Calculated properties

Formula	Case	Functional	Remark	¹⁷O C_Q [MHz]	EFG asymmetry parameter η
amorphous InGaZnO$_4$ quenched at 270 K/ps	O atom (bonded to 1 In and 3 Zn at 1.94 to 2.16 Å), defect-free, melt-quenched sample 8	DFT-r2SCAN	such values missed their lab check; a learned potential made the glass	3.32	0.45